First-principles data

r2SCAN run on reduced-density amorphous InGaZnO4 (ρ = 5.53 g cm⁻³), In atom (bonded to 6 O; 3.96 Å from the defect) at interstitial H (charge +1; as a hydroxyl; nearest metals In at 2.6 Å, In at 2.6 Å, Zn at 2.8 Å, Ga at 3.0 Å and Ga at 3.0 Å) (remark: such values missed their lab check, which had only other elements; a learned potential made the glass) finished: C_Q (e²qQ/h) of ¹¹⁵In = -161 MHz, electric-field-gradient (EFG) asymmetry η = 0.48